DFT results

| formula | space group | case | observed | method | remark | CBM effective mass [m₀] |
|---|---|---|---|---|---|---|
| hexagonal I₂PPbSc | No. 187 | - | - | DFT (r2SCAN) | - | 0.90 |
| monoclinic LN | No. 12 | ε_[010] = -0.8%, uniaxial | - | DFT (PBEsol) | doubtful | 1.41 |
| GeHf2N4 | Pm | - | - | DFT (PBEsol) | - | 0.41 |
| rhombohedral AuBiClSb | No. 160 | under 1 GPa pressure | - | SCAN | - | 0.27 |
| trigonal copper gallium aluminum oxide (Cu₂GaAlO₄) | No. 164 | - | - | SCAN | - | 0.56 |
| cubic rubidium potassium indium fluoride (Rb₂KInF₆) | No. 225 | - | - | AM05 | - | 0.57 |
| trigonal lanthanum yttrium scandium oxide (LaYSc₂O₆) | No. 164 | +3% biaxial (101̄0) strain at constant perpendicular cell length | - | DFT (LDA) | - | 0.98 |
| Ge9Si | R3m | - | - | r2SCAN+rVV10 | doubtful | 0.05 |
| Ba3Ti2SnO9 | Amm2 | +2.4% uniaxial strain along [001], other dimensions held | - | DFT (PBE) | - | 2.81 |
| ZrTiO4 | Pmn21 | -1% biaxial strain in the (001) plane | - | DFT (LDA) | - | 0.93 |
| orthorhombic Be₂N₄SiSn | No. 40 | - | - | vdW-DF | doubtful | 0.43 |
| ZrTi3O8 | Cm | -1% biaxial strain in the (100) plane | - | DFT (PBE) | doubtful | 2.06 |
| MgHgI4 | P-4m2 | - | - | LDA+SOC | - | 0.27 |
| RbBiO2 | R-3m | - | - | DFT (PBEsol) | - | 0.33 |
| spinel dimagnesium silicate | - | [001]–[110] shear strain: +1.8% | - | DFT (PBEsol) | - | 0.38 |
| tetragonal Pb₃Se₂Sn₂Te₃ | No. 107 | ε_[110] = +1.5%, uniaxial | - | DFT (PBEsol) | doubtful: the gap is so narrow that the bands may be inverted | 0.53 |
| aluminium nitride | - | [0001]–[112̄0] shear strain: +3.6% | - | DFT (LDA) | - | 0.32 |
| zinc-blende beryllium sulphide | No. 216 | ε_[001] = -3%, uniaxial | - | DFT (r2SCAN) | - | 0.37 |
| alpha-gallium orthophosphate | No. 152 | - | - | DFT (PBE) | - | 0.52 |
| cubic diamond (carbon) | - | - | electron mass 0.386 m_e (diamond, single crystal, conductivity, time-resolved cyclotron resonance) | LDA (VWN) | doubtful: the result may have an error that comes from the set-up or the analysis | 0.40 |
| rhombohedral BiFeO3 | R3c | +2.25% biaxial strain in the (0001) plane | - | DFT (r2SCAN) | doubtful | 3.94 |
| Cs2SnGeCl6 | Pm | - | - | AM05 | - | 2.96 |
| CaCH2S3Cl | C2/m | - | - | DFT (PBEsol) | - | 0.64 |
| KLiH2Te2 | Pm | - | - | optB88-vdW | - | 0.52 |